[r2SCAN+rVV10] Al2HgGeAs4 in I-42m, tetragonal: G-modulus = 38 GPa, Young's modulus = 97 GPa
[r²SCAN] lead platinum iridium oxide Pb4PtIr3O14 in R-3m, rhombohedral: G-modulus = 94 GPa, Young's modulus = 239 GPa
[r²SCAN] Ba6Mg19Al4 intermetallic in R3m, rhombohedral: G-modulus = 24 GPa, Young's modulus = 58 GPa
[r²SCAN] Tc7CN2 in P-6m2, hexagonal: G-modulus = 204 GPa, Young's modulus = 514 GPa